[PBEsol] Cd3In2Al (space group Cmmm), -3.6% biaxial strain in the (001) plane: DOS near EF (about ±0.2 eV) = 0.388 states/eV per atom, mean biaxial stress (tension positive) = -2.355 GPa